1. Ti₂RuZn in #123, -2% uniaxial strain along [001]: rev-vdW-DF2 cell volume per atom 15 Å³ per atom